First-principles data

crystal  symmetry  case  functional  remark  result
(10-10) face of GaN with one F adsorbed on each topmost Ga site and one H on each topmost N site  -  etch step *GaF + *NH + HF(g) + HF(g) → *GaF-F + *NH-H + HF(g) (HF splitting its H-F bond over GaF and NH, with a second HF as the proton's relay), computational cell spanning 0.99 nm² in the surface plane  rev-vdW-DF2//r²SCAN+rVV10  not checked against measurements; a better way to the gas may need less  desorption energy E_des of the volatile product 0.46 eV
single quintuple layer of Ga2SeTe2 in the α-In2Se3 type with Se-Ga-Te-Ga-Te atomic sheets from the bottom  -  relaxed from a polar seed structure with metal-anion tetrahedra below and octahedra above  PBEsol with spin-orbit coupling  not checked against measurements; rough, as the gap is nearly or fully closed; another form is lower than the polar one  valence-band maximum (VBM) aligned to the vacuum above the slab (at a fraction 0.21 of the Γ→M line) -4.771 eV; E_CBM at M w.r.t. the vacuum above the top surface -4.892 eV
niobium adatom on tantalum (110)  -  -  transition-state theory on RPBE with r²SCAN+rVV10's prefactor  the same calculation in r2SCAN+rVV10 missed its lab check on barriers; functionals disagree on its spin  per-path rate constant for hopping in the lowest-barrier direction at 25 °C 49000 s⁻¹; per-path rate constant for hopping in the lowest-barrier direction at 100 °C 1.7e+06 s⁻¹; per-path rate constant for hopping in the lowest-barrier direction at 250 °C 9.9e+07 s⁻¹; per-path rate constant for hopping in the lowest-barrier direction at 400 °C 9.4e+08 s⁻¹
cubic GaSb  -  Y incorporated on the Ga sublattice, neutral, Y relaxed off-center, resembling a vacancy-interstitial pair  r²SCAN + T-matrix and Boltzmann transport  this method missed its lab check  κ_L at 300 K with 1 × 10¹⁷ defects/cm³ 35.9 W/mK; phononic thermal conductivity at 300 K with 1 × 10¹⁸ defects per cubic centimeter 33.5 W/mK; κ_lat(300 K) at a defect concentration of 1×10¹⁹ cm⁻³ 23.7 W/mK; phononic thermal conductivity at 300 K with 1 × 10²⁰ defects per cubic centimeter 10.8 W/mK; lattice thermal conductivity at 300 K for a defect concentration of 1 × 10²¹ cm⁻³ 4.09 W/mK
Zn2SnO4 (P4122) with Sb at 3.1×10²¹ cm⁻³ on 12.5% of Zn sites  -  neutral dopants in a periodic supercell, site with 4 O neighbours, lattice fixed at the undoped host's r2SCAN values, site symmetry 2  r2SCAN  not checked against measurements  fractional change in the c lattice constant if the supercell were relaxed 2.037 %; lattice strain ε_⊥c for an unconstrained cell 1.449 %; dopant lattice expansion coefficient β = (Δa/a)/N 5.33 Å³; computed energy gap change attributable purely to doping-induced lattice strain -0.217 eV
RuCp2 adsorbed on Ru(10-15) precovered with 1.8 (Cp) per nm²  -  1.69 nm² of surface per periodic cell  rev-vdW-DF2  an adsorbate's ring lies on the surface, and has nearly left its metal  net adsorbate charge (Bader partitioning of the electron density) -0.71 e; ΔWF on adsorption -0.26 eV
reaction Rh(hfac)(CO)2* + O* → Rh(CF3C(O)CC(CF3)O)(CO)2* + OH* on Rh(100)  -  hfac: hexafluoroacetylacetonate  optB88-vdW//rev-vdW-DF2  this method puts whole depositions too far uphill  surface reaction energy ΔE, each adsorbate in its own cell 0.33 eV
α-cristobalite SiO2(101) with 4.9 single silanols per nm²  -  reaction Zr-O-H* + Zr(NMe2)4 → Zr-O-Zr(NMe2)3* + HNMe2 (next cycle's ligand exchange; following O-H* + ZrCl4 → O-ZrCl3* + HCl and then O-ZrCl3* + H2O → O-ZrCl2(OH)* + HCl and then O-ZrCl2(OH)* + H2O → O-ZrCl(OH)2* + HCl and then O-ZrCl(OH)2* + H2O → O-Zr(OH)3* + HCl; the grafted Zr is bonded to one O and one OH of the surface), 1.63 nm² cell  transition-state theory on HSE06-D3(BJ)//r²SCAN+rVV10  r2SCAN+rVV10 missed its lab check on barriers; the products lie above the transition state  log10 surface reaction rate constant (s⁻¹, from the adsorbed state, 100 °C) 10.8; log10 surface reaction rate constant (s⁻¹, from the adsorbed state, 200 °C) 11.0; log10 surface reaction rate constant (s⁻¹, from the adsorbed state, 300 °C) 11.2; log10 surface reaction rate constant (s⁻¹, from the adsorbed state, 400 °C) 11.3
homogeneous gas reaction in which CoCl2 oxidatively adds CH3CH2I to afford Co(C2H5)Cl2I  -  -  transition-state theory with Eckart tunneling on ωB97M-V//ωB97X-D3(BJ)  this method missed its lab check on rates; needs a change of spin, so may be far slower; may be far slower at low pressure; backside and radical paths weren't searched  common logarithm of the reaction probability per collision, high-pressure limit, 100 °C, quartet path -18.0; common logarithm of the reaction probability per collision, high-pressure limit, 200 °C, quartet path -15.0; common logarithm of the reaction probability per collision, high-pressure limit, 300 °C, quartet path -13.1; common logarithm of the reaction probability per collision, high-pressure limit, 400 °C, quartet path -11.7
Be and Ge co-doped wurtzite AlN (25% and 25% of cation sites, respectively)  -  cell relaxed to zero stress, single Al24Be12Ge12N48 SQS, lowest-energy polarization inversion path found with no imposed uniformity, 48 f.u.  HSE06 on r²SCAN+rVV10 geometries  -  computed electronic band gap (at the transition state) 3.6 eV
SiTi  Pnma  one P atom captured by the Ti monovacancy, P coordinated by 2 Si and 6 Ti, one Si displaced from its own site onto the Ti sublattice, vacancy formation energy included, P referenced to P2 gas and removed Ti to elemental Ti  r2SCAN  not checked against measurements  solution energy E_sol excluding zero-point energy 2.70 eV; solution energy E_sol including zero-point energy 2.73 eV
an antiparallel bilayer of CdCl2 on ZrSe2 in AbC BaC stacking  -  sites lettered from the bottom, anions in capitals, strained to a common lattice  HSE06 on r²SCAN+rVV10 geometries  not checked against measurements  VBM at Γ relative to the vacuum level above -6.172 eV; wavefunction weight on layer 1 from the bottom at the valence band edge E_v 100 %; wavefunction weight on layer 2 from the bottom at the valence band edge E_v 0.00 %; E_CBM at M w.r.t. the vacuum above the top surface -4.954 eV; fraction of the CBM state localized on layer 1 from the bottom 100 %; fraction of the CBM state localized on layer 2 from the bottom 0.00 %